LDA predicts that NiPt4RuGe4 (Amm2) (remark: doubtful: it includes the strain energy of another functional's geometry) has a formation energy of -0.29 eV per atom.
optB88-vdW gives CH4 (I-43m) a formation energy of -0.24 eV per atom.
vdW-DF gives In2RhCa (Cmcm) (remark: doubtful: it includes the strain energy of another functional's geometry) a formation energy of -0.49 eV per atom.
LDA gives GaSr2SiAs (P2_1/m) (remark: doubtful: it includes the strain energy of another functional's geometry) a formation energy of -0.69 eV per atom.
GGA-PBEsol predicts that ordered Hf0.8Zr0.2S1.2Se0.8 (P3m1) (remark: doubtful: it includes the strain energy of another functional's geometry) has a formation energy of -1.49 eV per atom.
r²SCAN predicts that WCeO4 (C2/c) (remark: doubtful: it includes the strain energy of another functional's geometry) has a formation energy of -2.88 eV per atom.
LDA gives AlGeP (P3m1) a formation energy of -0.35 eV per atom.
HSE06 gives VZr3C2P2 (P-3m1) a formation energy of -1.09 eV per atom.
r²SCAN gives VIr2HfO8 (C222) a formation energy of -1.89 eV per atom.
LDA predicts that PtNbTiSi3 (Amm2) (remark: doubtful: it includes the strain energy of another functional's geometry) has a formation energy of -0.56 eV per atom.
r²SCAN predicts that AgAl5SeS7 (R3m) has a formation energy of -1.11 eV per atom.
MACE-MPA-0 (machine-learned potential) predicts that Sn2Cu4AgNi5 (Cm) has a formation energy of -0.02 eV per atom.